Simulation summary

According to PET-MAD-S 1.6 (machine-learned potential), TiCrC2 in R-3m (+0.8% biaxial strain in the (0001) plane) has a volume of 9.2 Å³/atom.
According to rSCAN, monoclinic Li2NiHfS4 in P2/m (remark: doubtful: it includes the strain energy of another functional's geometry) has a formation energy of -1.31 eV/atom.
At the HSE03 level, trigonal ordered CdS0.5Se0.5 in P3m1 shows a computed band gap of 1.58 eV.
According to rVV10, hexagonal MoReTe4 in P-6m2 (under 3 GPa) has a lattice constant a of 3.593 Å, a lattice constant c of 13.46 Å, a density of 8.746 g/cm³, a mean distance to the nearest neighbour of 2.735 Å, a shortest distance from Te to its first shell of neighbours of 2.716 Å and a longest distance from Te to its first shell of neighbours of 2.755 Å.